Relaxed structures from a DFT study of Zn on Ga's site next to Zn on Ga's site in GaN (P63mc)

They can include metastable forms and reference structures, such as a clean host or a free molecule. Learned potentials proposed many of the starting structures, and made any amorphous part.

A periodic cell (Ga148N150Zn2, charge -1, net moment 1 μB), relaxed in HSE06:
300
Lattice="15.9242 0 0 -7.9621 13.7908 0 0 0 15.534" pbc="T T T"
Ga 4.776 4.597 0
Ga 7.962 4.595 0.004
Ga 11.147 4.597 0
Ga -3.185 7.354 -0.001
Ga 3.184 7.354 -0.001
Ga -4.779 10.115 -0.001
Ga 4.778 10.115 -0.001
Ga 7.962 10.118 0.003
Ga 0 12.869 -0.001
N 0 1.84 1.953
N 3.184 1.838 1.952
N 6.369 1.835 1.951
N 9.554 1.835 1.951
N 12.739 1.838 1.952
N -1.592 4.597 1.952
N 1.591 4.597 1.952
N 4.776 4.594 1.954
N 7.962 4.591 1.958
N 11.147 4.594 1.954
N -3.183 7.356 1.954
N 0 7.355 1.952
N 3.182 7.356 1.954
N 6.367 7.356 1.951
N 9.556 7.356 1.951
N -4.774 10.116 1.953
N -1.592 10.113 1.951
N 1.591 10.113 1.951
N 4.773 10.116 1.953
N 7.962 10.118 1.957
N -6.369 12.874 1.951
N -3.184 12.871 1.952
N 0 12.869 1.953
N 3.183 12.871 1.952
N 6.368 12.874 1.951
Ga 1.592 0.92 2.589
Ga 4.777 0.918 2.588
Ga 7.962 0.917 2.588
Ga 11.147 0.918 2.588
Ga 14.331 0.92 2.589
Ga 0 3.679 2.589
Ga 3.184 3.677 2.588
Ga 6.368 3.674 2.586
Ga 9.555 3.674 2.586
Ga 12.739 3.677 2.588
Ga -1.593 6.436 2.588
Ga 1.592 6.436 2.588
Ga 4.778 6.436 2.584
Ga 7.962 6.437 2.58
Ga 11.145 6.436 2.584
Ga -3.185 9.194 2.588
Ga 0 9.193 2.588
Ga 3.184 9.194 2.588
Ga 6.369 9.194 2.583
Ga 9.555 9.194 2.583
Ga -4.778 11.952 2.588
Ga -1.593 11.95 2.588
Ga 1.592 11.95 2.588
Ga 4.777 11.952 2.588
Ga 7.962 11.955 2.588
N 1.592 0.921 4.541
N 4.776 0.918 4.541
N 7.962 0.916 4.54
N 11.147 0.918 4.541
N 14.331 0.921 4.541
N 0 3.678 4.542
N 3.183 3.677 4.54
N 6.366 3.672 4.535
N 9.557 3.672 4.535
N 12.741 3.677 4.54
N -1.592 6.435 4.541
N 1.591 6.435 4.541
N 4.776 6.434 4.537
N 7.962 6.434 4.534
N 11.147 6.434 4.536
N -3.184 9.194 4.539
N 0 9.193 4.541
N 3.183 9.194 4.539
N 6.368 9.196 4.533
N 9.555 9.196 4.533
N -4.778 11.954 4.539
N -1.593 11.95 4.541
N 1.592 11.95 4.541
N 4.777 11.954 4.539
N 7.962 11.957 4.538
Ga 0 1.839 5.179
Ga 3.185 1.839 5.178
Ga 6.369 1.837 5.177
Ga 9.554 1.837 5.177
Ga 12.739 1.839 5.178
Ga -1.594 4.597 5.179
Ga 1.593 4.597 5.179
Ga 4.778 4.596 5.174
Ga 7.962 4.591 5.162
Ga 11.145 4.596 5.174
Ga -3.187 7.355 5.176
Ga 0 7.354 5.179
Ga 3.186 7.355 5.176
Ga 6.369 7.358 5.171
Ga 9.554 7.358 5.171
Ga -4.779 10.113 5.176
Ga -1.594 10.111 5.179
Ga 1.593 10.111 5.179
Ga 4.778 10.113 5.176
Ga 7.962 10.115 5.172
Ga -6.371 12.872 5.179
Ga -3.186 12.87 5.178
Ga 0 12.869 5.178
Ga 3.185 12.87 5.178
Ga 6.37 12.872 5.179
N 0 1.841 7.131
N 3.185 1.839 7.13
N 6.37 1.833 7.129
N 9.554 1.833 7.129
N 12.738 1.839 7.13
N -1.594 4.597 7.131
N 1.593 4.597 7.131
N 4.78 4.591 7.121
N 7.962 4.581 7.105
N 11.143 4.591 7.121
N -3.186 7.356 7.125
N 0 7.353 7.132
N 3.185 7.356 7.125
N 6.369 7.36 7.118
N 9.555 7.36 7.118
N -4.774 10.116 7.121
N -1.593 10.111 7.131
N 1.592 10.111 7.131
N 4.773 10.116 7.121
N 7.962 10.122 7.111
N -6.369 12.874 7.129
N -3.184 12.871 7.129
N 0 12.867 7.131
N 3.183 12.871 7.129
N 6.368 12.874 7.129
Ga 7.962 6.428 7.73
Ga 1.593 0.92 7.768
Ga 4.777 0.917 7.767
Ga 7.962 0.916 7.767
Ga 11.147 0.918 7.767
Ga 14.331 0.92 7.768
Ga 0 3.68 7.768
Ga 3.189 3.679 7.768
Ga 6.371 3.676 7.762
Ga 9.552 3.676 7.762
Ga 12.734 3.679 7.768
Ga -1.598 6.438 7.768
Ga 1.597 6.438 7.768
Ga 4.784 6.434 7.77
Ga 11.139 6.434 7.77
Ga -3.192 9.193 7.767
Ga 0 9.192 7.768
Ga 3.191 9.193 7.767
Ga 6.375 9.203 7.777
Ga 9.548 9.203 7.777
Ga -4.779 11.95 7.769
Ga -1.594 11.949 7.767
Ga 1.593 11.949 7.767
Ga 4.778 11.95 7.769
Ga 7.962 11.951 7.771
N 1.593 0.928 9.72
N 4.777 0.918 9.72
N 7.962 0.911 9.72
N 11.146 0.918 9.72
N 14.33 0.928 9.72
N 0 3.682 9.721
N 3.183 3.671 9.72
N 6.365 3.659 9.716
N 9.558 3.659 9.716
N 12.74 3.671 9.72
N 7.962 6.346 9.652
N -1.594 6.438 9.721
N 1.593 6.438 9.721
N 4.755 6.399 9.693
N 11.169 6.399 9.693
N -3.191 9.195 9.72
N 0 9.194 9.721
N 3.19 9.195 9.72
N 6.376 9.276 9.692
N 9.547 9.276 9.692
N -1.593 11.949 9.72
N 1.592 11.948 9.72
N -4.77 11.969 9.72
N 4.769 11.969 9.72
N 7.962 11.988 9.719
Ga 7.962 10.13 10.348
Ga 0 1.843 10.354
Ga 3.186 1.839 10.356
Ga 6.369 1.83 10.357
Ga 9.554 1.831 10.357
Ga 12.738 1.839 10.356
Ga -1.598 4.599 10.353
Ga 1.597 4.599 10.353
Ga 4.781 4.6 10.353
Ga 7.961 4.567 10.361
Ga 11.142 4.6 10.353
Ga -3.208 7.352 10.353
Ga -0.001 7.355 10.356
Ga 3.207 7.352 10.353
Zn 6.358 7.411 10.394
Zn 9.565 7.411 10.394
Ga -4.794 10.12 10.351
Ga -1.599 10.108 10.355
Ga 1.598 10.108 10.355
Ga 4.793 10.12 10.351
Ga -6.369 12.878 10.353
Ga -3.184 12.872 10.356
Ga 0 12.864 10.356
Ga 3.183 12.872 10.356
Ga 6.368 12.878 10.353
N 0 1.842 12.309
N 3.186 1.839 12.31
N 6.37 1.835 12.311
N 9.554 1.835 12.311
N 12.738 1.839 12.31
N -1.594 4.597 12.308
N 1.593 4.597 12.308
N 4.778 4.594 12.31
N 7.962 4.591 12.312
N 11.146 4.594 12.31
N -3.189 7.353 12.308
N 0 7.354 12.309
N 3.188 7.353 12.308
N -4.779 10.117 12.31
N -1.594 10.111 12.309
N 1.593 10.111 12.309
N 4.778 10.117 12.31
N 7.962 10.124 12.313
N -6.368 12.877 12.31
N -3.184 12.872 12.311
N 0 12.868 12.31
N 3.183 12.872 12.311
N 6.368 12.877 12.31
N 6.374 7.357 12.392
N 9.55 7.357 12.392
Ga 1.592 0.921 12.943
Ga 4.777 0.919 12.944
Ga 7.962 0.917 12.944
Ga 11.146 0.919 12.944
Ga 14.331 0.921 12.943
Ga 0 3.68 12.942
Ga 3.188 3.68 12.942
Ga 6.37 3.68 12.944
Ga 9.553 3.68 12.944
Ga 12.735 3.68 12.942
Ga -1.598 6.438 12.94
Ga 1.597 6.438 12.94
Ga 4.793 6.44 12.947
Ga 11.131 6.44 12.947
Ga -3.194 9.192 12.94
Ga 0 9.193 12.942
Ga 3.193 9.192 12.94
Ga 6.377 9.188 12.948
Ga 9.546 9.188 12.948
Ga -1.594 11.949 12.943
Ga 1.593 11.949 12.943
Ga -4.78 11.95 12.942
Ga 4.779 11.95 12.942
Ga 7.962 11.952 12.941
Ga 7.962 6.444 12.955
N 1.592 0.922 14.898
N 4.776 0.919 14.899
N 7.962 0.916 14.898
N 11.147 0.919 14.899
N 14.332 0.922 14.898
N 0 3.679 14.897
N 3.183 3.676 14.898
N 6.368 3.674 14.9
N 9.555 3.674 14.9
N 12.74 3.676 14.898
N -1.592 6.436 14.896
N 1.591 6.436 14.896
N 4.769 6.431 14.911
N 7.962 6.425 14.924
N 11.155 6.431 14.911
N -3.185 9.194 14.897
N 0 9.194 14.897
N 3.185 9.194 14.897
N 6.37 9.204 14.913
N 9.554 9.204 14.913
N -4.777 11.955 14.898
N -1.593 11.951 14.898
N 1.592 11.951 14.898
N 4.776 11.955 14.898
N 7.962 11.959 14.899
Ga 0 1.84 15.532
Ga 3.184 1.839 15.532
Ga 6.369 1.838 15.532
Ga 9.554 1.838 15.532
Ga 12.739 1.839 15.532
Ga -1.593 4.598 15.531
Ga 1.593 4.598 15.531
Ga 0 7.354 15.531
Ga 6.369 7.356 15.524
Ga 9.554 7.356 15.524
Ga -1.594 10.111 15.531
Ga 1.593 10.111 15.531
Ga -6.37 12.873 15.531
Ga -3.186 12.871 15.532
Ga 3.185 12.871 15.532
Ga 6.369 12.873 15.531

A periodic cell (Ga148N150Zn2, charge -2), relaxed in HSE06:
300
Lattice="15.9242 0 0 -7.9621 13.7908 0 0 0 15.534" pbc="T T T"
Zn 0.005 1.835 0.024
Ga 3.175 1.828 0.008
Ga 6.367 1.836 0.004
Ga 9.553 1.838 0.002
Ga 4.767 4.591 0.003
Ga 7.96 4.596 0.002
Ga 11.154 4.593 0.001
Ga -3.185 7.356 0.002
Ga 3.185 7.354 0.002
Ga 6.369 7.355 0.002
Ga 9.554 7.357 0.002
Ga -4.776 10.117 0.004
Ga -1.594 10.113 0
Ga 1.593 10.112 0
Ga 4.777 10.113 0.002
Ga 7.962 10.124 0.003
Ga -6.366 12.884 0.008
Ga -0.001 12.872 0
N 3.255 1.876 1.925
N -6.367 12.792 1.925
N 6.388 1.838 1.956
N 9.552 1.839 1.956
N 12.718 1.837 1.954
N -0.06 1.873 2.009
N -1.603 4.616 1.954
N 1.593 4.603 1.954
N 4.784 4.611 1.955
N 7.963 4.598 1.955
N 11.144 4.598 1.955
N -3.187 7.357 1.956
N 0 7.358 1.954
N 3.185 7.359 1.956
N 6.369 7.355 1.955
N 9.554 7.353 1.955
N -4.768 10.097 1.956
N -1.59 10.112 1.955
N 1.592 10.113 1.954
N 4.774 10.11 1.956
N 7.953 10.099 1.955
N -3.181 12.869 1.951
N 0.001 12.869 1.955
N 3.182 12.869 1.954
N 6.364 12.867 1.954
Zn 1.581 0.925 2.582
Ga 4.764 0.93 2.578
Ga 7.963 0.919 2.589
Ga 11.148 0.921 2.586
Ga 14.351 0.936 2.58
Ga -0.006 3.651 2.58
Ga 3.181 3.66 2.575
Ga 6.364 3.675 2.583
Ga 9.555 3.676 2.587
Ga 12.748 3.672 2.579
Ga -1.593 6.433 2.586
Ga 1.592 6.425 2.584
Ga 4.777 6.435 2.588
Ga 7.961 6.436 2.588
Ga 11.148 6.435 2.587
Ga -3.185 9.192 2.589
Ga 0 9.192 2.587
Ga 3.185 9.193 2.589
Ga 6.369 9.194 2.588
Ga 9.553 9.199 2.583
Ga -4.793 11.957 2.578
Ga -1.599 11.955 2.585
Ga 1.593 11.952 2.587
Ga 4.785 11.957 2.584
Ga 7.975 11.963 2.575
N 4.783 0.919 4.542
N 7.963 0.918 4.545
N 11.141 0.918 4.544
N 3.187 3.681 4.542
N 6.371 3.678 4.542
N 9.553 3.678 4.543
N 12.737 3.678 4.542
N -1.595 6.441 4.544
N 1.593 6.44 4.543
N 4.778 6.438 4.545
N 7.962 6.435 4.544
N 11.146 6.436 4.543
N -3.184 9.193 4.545
N 0 9.195 4.543
N 3.183 9.194 4.545
N 6.368 9.191 4.545
N 9.554 9.192 4.542
N -4.775 11.947 4.542
N 4.774 11.949 4.543
N 7.96 11.948 4.542
N -1.592 11.951 4.543
N 1.591 11.951 4.543
N 1.598 0.915 4.632
N 14.317 0.914 4.557
N -0.003 3.692 4.557
Ga 0.01 1.833 5.153
Ga 3.172 1.831 5.171
Ga 6.365 1.836 5.173
Ga 9.554 1.838 5.176
Ga 12.742 1.836 5.174
Ga -1.589 4.595 5.174
Ga 1.591 4.591 5.171
Ga 4.772 4.593 5.172
Ga 7.96 4.596 5.175
Ga 11.149 4.595 5.173
Ga -3.185 7.355 5.177
Ga 0 7.353 5.174
Ga 3.183 7.354 5.175
Ga 6.368 7.355 5.177
Ga 9.554 7.357 5.175
Ga -4.778 10.118 5.173
Ga -1.593 10.114 5.176
Ga 1.592 10.113 5.177
Ga 4.777 10.115 5.175
Ga 7.962 10.119 5.172
Ga -6.37 12.885 5.171
Ga -3.192 12.875 5.169
Ga -0.002 12.871 5.176
Ga 3.186 12.872 5.174
Ga 6.373 12.874 5.171
N -0.01 1.844 7.134
N 3.196 1.845 7.141
N 6.373 1.839 7.13
N 9.553 1.839 7.132
N 12.733 1.84 7.132
N -1.597 4.601 7.132
N 1.594 4.6 7.132
N 4.78 4.6 7.129
N 7.962 4.597 7.131
N 11.144 4.598 7.13
N -3.186 7.355 7.132
N -0.001 7.357 7.131
N 3.185 7.356 7.131
N 6.37 7.354 7.132
N 9.554 7.354 7.131
N -4.776 10.109 7.13
N -1.592 10.113 7.132
N 1.592 10.113 7.132
N 4.776 10.112 7.131
N 7.961 10.108 7.129
N -6.37 12.858 7.141
N -3.184 12.87 7.129
N 0 12.87 7.132
N 3.183 12.87 7.131
N 6.368 12.868 7.132
Ga 1.59 0.921 7.743
Ga 4.776 0.92 7.764
Ga 7.961 0.92 7.766
Ga 11.147 0.92 7.765
Ga 14.334 0.922 7.76
Ga -0.001 3.674 7.76
Ga 3.186 3.677 7.764
Ga 6.368 3.677 7.764
Ga 9.554 3.678 7.766
Ga 12.739 3.677 7.763
Ga -1.593 6.435 7.765
Ga 1.592 6.433 7.764
Ga 4.777 6.435 7.765
Ga 7.962 6.435 7.766
Ga 11.146 6.435 7.766
Ga -3.186 9.194 7.766
Ga -0.001 9.193 7.767
Ga 3.185 9.193 7.767
Ga 6.37 9.194 7.765
Ga 9.554 9.195 7.764
Ga -4.779 11.952 7.764
Ga -1.595 11.953 7.765
Ga 1.593 11.952 7.767
Ga 4.779 11.953 7.764
Ga 7.963 11.951 7.764
N 1.592 0.919 9.705
N 4.781 0.917 9.717
N 7.963 0.919 9.719
N 11.144 0.918 9.718
N 14.329 0.918 9.714
N -0.001 3.68 9.714
N 3.187 3.681 9.715
N 6.37 3.678 9.718
N 9.554 3.678 9.72
N 12.736 3.679 9.714
N -1.593 6.438 9.718
N 1.592 6.439 9.717
N 4.777 6.436 9.719
N 7.962 6.435 9.72
N 11.146 6.435 9.72
N -3.184 9.193 9.719
N 0 9.194 9.721
N 3.184 9.194 9.72
N 6.369 9.193 9.719
N 9.554 9.192 9.718
N -4.774 11.949 9.717
N 4.774 11.95 9.717
N 7.96 11.948 9.715
N -1.591 11.951 9.719
N 1.592 11.951 9.721
Ga 3.181 1.837 10.348
Ga -6.371 12.875 10.348
Ga 0.002 1.837 10.356
Ga 6.368 1.838 10.357
Ga 9.555 1.838 10.358
Ga 12.741 1.838 10.354
Ga -1.592 4.595 10.354
Ga 1.591 4.595 10.353
Ga 4.775 4.595 10.357
Ga 7.961 4.596 10.358
Ga 11.149 4.595 10.358
Ga -3.184 7.354 10.358
Ga 0 7.353 10.358
Ga 3.183 7.354 10.358
Ga 6.368 7.355 10.358
Ga 9.555 7.356 10.358
Ga -4.778 10.114 10.357
Ga -1.593 10.113 10.357
Ga 1.592 10.113 10.358
Ga 4.777 10.114 10.358
Ga 7.962 10.115 10.357
Ga -3.186 12.872 10.356
Ga -0.001 12.871 10.357
Ga 3.186 12.872 10.358
Ga 6.37 12.872 10.353
N 0 1.838 12.298
N 3.19 1.841 12.291
N 6.372 1.84 12.305
N 9.553 1.839 12.308
N 12.734 1.842 12.296
N -1.599 4.599 12.296
N 1.597 4.601 12.294
N 4.78 4.598 12.306
N 7.962 4.597 12.31
N 11.145 4.598 12.309
N -3.186 7.355 12.308
N 0 7.354 12.309
N 3.185 7.356 12.308
N 6.37 7.355 12.309
N 9.554 7.354 12.31
N -4.777 10.11 12.305
N -1.592 10.113 12.309
N 1.592 10.113 12.31
N 4.777 10.112 12.308
N 7.962 10.109 12.306
N -6.37 12.865 12.291
N -3.184 12.87 12.304
N 0 12.871 12.309
N 3.185 12.871 12.309
N 6.368 12.865 12.294
Ga 4.771 0.922 12.947
Ga 7.961 0.921 12.948
Ga 3.18 3.673 12.945
Ga 6.367 3.676 12.949
Ga 9.555 3.677 12.948
Ga 12.744 3.674 12.948
Ga 4.776 6.433 12.948
Ga 7.962 6.435 12.947
Ga 11.148 6.435 12.948
Ga -3.187 9.193 12.948
Ga -0.001 9.191 12.948
Ga 3.186 9.193 12.948
Ga 6.371 9.195 12.948
Ga 9.554 9.196 12.949
Ga -4.783 11.955 12.947
Ga -1.596 11.953 12.948
Ga 1.594 11.953 12.948
Ga 7.963 11.958 12.945
Ga 1.595 0.918 12.964
Ga 11.152 0.922 12.951
Ga 14.333 0.919 12.959
Ga 0.001 3.676 12.959
Ga -1.593 6.429 12.951
Ga 1.592 6.428 12.951
Ga 4.784 11.955 12.951
N 1.661 0.879 14.866
N 4.798 0.917 14.887
N 7.963 0.919 14.898
N 11.13 0.92 14.898
N 14.263 0.879 14.863
N 3.187 3.684 14.886
N 6.371 3.679 14.899
N 9.553 3.679 14.9
N 12.737 3.679 14.897
N 0 3.756 14.863
N -1.602 6.449 14.898
N 1.601 6.45 14.899
N 4.78 6.437 14.898
N 7.962 6.435 14.899
N 11.144 6.436 14.9
N -3.184 9.192 14.898
N 0 9.195 14.899
N 3.185 9.193 14.899
N 6.369 9.191 14.898
N 9.554 9.192 14.899
N -4.765 11.934 14.887
N -1.589 11.95 14.898
N 4.769 11.937 14.899
N 7.957 11.947 14.886
N 1.591 11.951 14.899
Ga 12.754 1.827 15.532
Ga -1.575 4.589 15.532
Ga 1.578 4.587 15.529
Ga 0 7.349 15.532
Ga -3.192 12.875 15.53
Ga 3.19 12.874 15.532
Ga 6.371 12.888 15.529

A periodic cell (Ga148N150Zn2, charge -1, net moment 1 μB), relaxed in DD-r2SCAN (18.4% exact exchange):
300
Lattice="15.8551 0 0 -7.9275 13.7309 0 0 0 15.4707" pbc="T T T"
Ga -0.001 1.833 -0.001
Ga 3.17 1.832 -0.001
Ga 12.684 1.832 -0.001
Ga 4.755 4.577 0
Ga 7.927 4.575 0.004
Ga 11.099 4.577 0
Ga -3.172 7.323 -0.001
Ga 3.17 7.323 -0.001
Ga -4.758 10.071 -0.001
Ga 4.757 10.071 -0.001
Ga 7.927 10.075 0.003
Ga -3.172 12.815 -0.002
Ga -0.001 12.814 -0.001
Ga 3.171 12.815 -0.002
N -0.001 1.832 1.944
N 3.17 1.831 1.944
N 6.341 1.827 1.943
N 9.512 1.827 1.943
N 12.683 1.831 1.944
N -1.586 4.577 1.943
N 1.584 4.577 1.943
N 4.755 4.575 1.946
N 7.927 4.572 1.949
N 11.099 4.575 1.946
N -3.169 7.324 1.946
N -0.001 7.323 1.943
N 3.168 7.324 1.946
N 6.339 7.325 1.943
N 9.514 7.325 1.943
N -4.754 10.072 1.945
N -1.585 10.069 1.943
N 1.584 10.069 1.943
N 4.752 10.072 1.945
N 7.927 10.075 1.948
N -6.342 12.818 1.943
N -3.171 12.816 1.944
N -0.001 12.814 1.944
N 3.169 12.816 1.944
N 6.34 12.818 1.943
Ga 1.585 0.916 2.578
Ga 4.756 0.915 2.578
Ga 7.927 0.914 2.577
Ga 11.098 0.915 2.578
Ga 14.269 0.916 2.578
Ga -0.001 3.663 2.578
Ga 3.17 3.662 2.578
Ga 6.34 3.659 2.575
Ga 9.514 3.659 2.575
Ga 12.684 3.662 2.578
Ga -1.586 6.408 2.578
Ga 1.585 6.408 2.578
Ga 4.757 6.409 2.574
Ga 7.927 6.409 2.57
Ga 11.097 6.409 2.574
Ga -3.171 9.154 2.577
Ga -0.001 9.154 2.578
Ga 3.17 9.154 2.577
Ga 6.341 9.155 2.572
Ga 9.513 9.155 2.572
Ga -4.758 11.901 2.577
Ga -1.586 11.899 2.578
Ga 1.585 11.899 2.578
Ga 4.756 11.901 2.577
Ga 7.927 11.903 2.577
N 1.585 0.917 4.523
N 4.755 0.914 4.522
N 7.927 0.913 4.522
N 11.099 0.914 4.522
N 14.269 0.917 4.523
N -0.001 3.663 4.523
N 3.169 3.661 4.521
N 6.338 3.656 4.516
N 9.515 3.656 4.516
N 12.685 3.661 4.521
N -1.585 6.408 4.522
N 1.584 6.408 4.522
N 4.755 6.407 4.518
N 7.927 6.406 4.516
N 11.099 6.407 4.518
N -3.171 9.154 4.52
N -0.001 9.153 4.523
N 3.169 9.154 4.52
N 6.34 9.157 4.514
N 9.514 9.157 4.514
N -4.758 11.903 4.52
N -1.586 11.899 4.523
N 1.585 11.899 4.523
N 4.756 11.903 4.52
N 7.927 11.906 4.519
Ga 7.927 4.571 5.141
Ga 6.341 7.327 5.15
Ga 9.513 7.327 5.15
Ga -0.001 1.832 5.158
Ga 3.17 1.832 5.158
Ga 6.341 1.829 5.157
Ga 9.513 1.829 5.157
Ga 12.683 1.832 5.158
Ga -1.587 4.578 5.159
Ga 1.586 4.578 5.159
Ga 4.757 4.577 5.153
Ga 11.097 4.577 5.153
Ga -3.174 7.323 5.156
Ga -0.001 7.323 5.159
Ga 3.172 7.323 5.156
Ga -4.758 10.07 5.155
Ga -1.587 10.067 5.158
Ga 1.586 10.067 5.158
Ga 4.757 10.07 5.155
Ga 7.927 10.072 5.151
Ga -6.343 12.816 5.158
Ga -3.173 12.814 5.157
Ga -0.001 12.813 5.158
Ga 3.171 12.814 5.157
Ga 6.342 12.816 5.158
N -0.001 1.833 7.102
N 3.171 1.831 7.101
N 6.342 1.826 7.1
N 9.512 1.826 7.1
N 12.682 1.831 7.101
N -1.588 4.578 7.102
N 1.586 4.578 7.102
N 4.759 4.572 7.092
N 7.927 4.562 7.076
N 11.095 4.572 7.092
N -3.173 7.324 7.095
N -0.001 7.322 7.102
N 3.172 7.324 7.095
N 6.341 7.328 7.089
N 9.513 7.328 7.089
N -4.754 10.073 7.092
N -1.586 10.067 7.102
N 1.585 10.067 7.102
N 4.752 10.073 7.092
N 7.927 10.079 7.081
N -6.341 12.819 7.1
N -3.171 12.815 7.1
N -0.001 12.812 7.101
N 3.169 12.815 7.1
N 6.34 12.819 7.1
Ga 1.585 0.917 7.737
Ga 4.756 0.914 7.736
Ga 7.927 0.912 7.736
Ga 11.098 0.914 7.736
Ga 14.268 0.917 7.737
Ga -0.001 3.665 7.737
Ga 3.175 3.664 7.737
Ga 6.343 3.66 7.731
Ga 9.51 3.66 7.731
Ga 12.678 3.664 7.737
Ga -1.591 6.41 7.737
Ga 1.59 6.41 7.737
Ga 4.763 6.407 7.74
Ga 7.927 6.402 7.695
Ga 11.091 6.407 7.74
Ga -3.178 9.153 7.736
Ga -0.001 9.153 7.737
Ga 3.177 9.153 7.736
Ga 6.347 9.164 7.745
Ga 9.507 9.164 7.745
Ga -4.758 11.898 7.738
Ga -1.588 11.897 7.736
Ga 1.586 11.897 7.736
Ga 4.757 11.898 7.738
Ga 7.927 11.899 7.74
N 7.927 6.319 9.612
N 1.586 0.925 9.68
N 4.757 0.915 9.68
N 7.927 0.907 9.681
N 11.097 0.915 9.68
N 14.267 0.925 9.68
N 6.338 3.644 9.677
N 9.516 3.644 9.677
N -0.001 3.667 9.681
N 3.169 3.655 9.68
N 12.684 3.655 9.68
N -1.588 6.411 9.681
N 1.586 6.411 9.681
N 4.736 6.373 9.654
N 11.117 6.373 9.654
N -3.177 9.155 9.68
N -0.001 9.154 9.681
N 3.176 9.155 9.68
N 6.348 9.237 9.652
N 9.505 9.237 9.652
N -4.749 11.917 9.68
N -1.586 11.897 9.681
N 1.585 11.897 9.681
N 4.748 11.917 9.68
N 7.927 11.937 9.679
Ga -0.001 1.835 10.312
Ga 3.172 1.832 10.314
Ga 6.341 1.823 10.315
Ga 9.513 1.823 10.315
Ga 12.682 1.832 10.314
Ga 7.927 4.544 10.321
Ga -1.591 4.579 10.311
Ga 1.59 4.579 10.311
Ga 4.761 4.582 10.312
Ga 11.093 4.582 10.312
Ga -3.195 7.319 10.31
Ga -0.001 7.323 10.314
Ga 3.194 7.319 10.31
Ga -4.773 10.076 10.309
Ga -1.592 10.064 10.313
Ga 1.591 10.064 10.313
Ga 4.772 10.076 10.309
Ga 7.927 10.087 10.306
Ga -6.341 12.823 10.311
Ga -3.17 12.817 10.315
Ga -0.001 12.809 10.314
Ga 3.168 12.817 10.315
Ga 6.34 12.823 10.311
Zn 6.327 7.383 10.354
Zn 9.527 7.383 10.354
N -0.001 1.834 12.259
N 3.171 1.831 12.26
N 6.342 1.828 12.26
N 9.512 1.828 12.26
N 12.682 1.831 12.26
N -1.587 4.578 12.258
N 1.586 4.578 12.258
N 4.757 4.575 12.26
N 7.927 4.571 12.262
N 11.097 4.575 12.26
N -3.175 7.321 12.258
N -0.001 7.322 12.259
N 3.174 7.321 12.258
N 6.346 7.325 12.341
N 9.508 7.325 12.341
N -4.759 10.073 12.26
N -1.587 10.067 12.259
N 1.586 10.067 12.259
N 4.758 10.073 12.26
N 7.927 10.081 12.262
N -6.341 12.821 12.259
N -3.17 12.816 12.26
N -0.001 12.812 12.26
N 3.169 12.816 12.26
N 6.34 12.821 12.259
Ga 1.585 0.918 12.891
Ga 4.756 0.915 12.892
Ga 7.927 0.913 12.892
Ga 11.098 0.915 12.892
Ga 14.269 0.918 12.891
Ga -0.001 3.665 12.889
Ga 3.174 3.664 12.89
Ga 6.342 3.664 12.892
Ga 9.512 3.664 12.892
Ga 12.68 3.664 12.89
Ga -1.591 6.41 12.888
Ga 1.59 6.41 12.888
Ga 4.771 6.412 12.895
Ga 7.927 6.416 12.903
Ga 11.083 6.412 12.895
Ga 6.349 9.149 12.895
Ga 9.504 9.149 12.895
Ga -3.18 9.152 12.887
Ga -0.001 9.153 12.89
Ga 3.179 9.152 12.887
Ga -4.759 11.899 12.89
Ga -1.587 11.897 12.891
Ga 1.586 11.897 12.891
Ga 4.758 11.899 12.89
Ga 7.927 11.901 12.889
N 1.585 0.918 14.837
N 4.755 0.915 14.838
N 7.927 0.913 14.837
N 11.098 0.915 14.838
N 14.269 0.918 14.837
N -0.001 3.663 14.836
N 3.169 3.661 14.837
N 6.34 3.658 14.84
N 9.513 3.658 14.84
N 12.685 3.661 14.837
N -1.585 6.408 14.835
N 1.584 6.408 14.835
N 4.748 6.403 14.849
N 11.106 6.403 14.849
N -3.172 9.154 14.836
N -0.001 9.154 14.836
N 3.17 9.154 14.836
N -4.756 11.904 14.837
N -1.586 11.9 14.837
N 1.585 11.9 14.837
N 4.755 11.904 14.837
N 7.927 11.907 14.838
N 7.927 6.398 14.863
N 6.342 9.165 14.852
N 9.512 9.165 14.852
Ga 6.341 1.83 15.469
Ga 9.512 1.83 15.469
Ga -1.587 4.579 15.468
Ga 1.585 4.579 15.468
Ga -0.001 7.323 15.468
Ga 6.341 7.324 15.461
Ga 9.513 7.324 15.461
Ga -1.587 10.068 15.468
Ga 1.586 10.068 15.468
Ga -6.343 12.817 15.468
Ga 6.341 12.817 15.468
